Crystal & Space group & Functional & Result & experiment \\
\hline
MgS & #216 & r2SCAN+rVV10 & incompressibility 61 GPa & MgS (Fm-3m): bulk modulus 78.9 GPa \\
AlHf$_5$N$_8$ & #216 & r2SCAN meta-GGA & average volume per atom 12.7 Å3/atom & - \\